DFT results

## Y3Ru2Ir (space group P4/mmm)
DFT (r2SCAN) results
remark: metallic, and in good metals electrons carry most of the heat
bulk over shear modulus: 2.35
longitudinal sound speed: 4.61 km/s
transverse sound speed: 2.40 km/s
mean sound speed: 2.69 km/s
Debye temperature: 297 K
minimum lattice thermal conductivity: 0.72 W/(m K)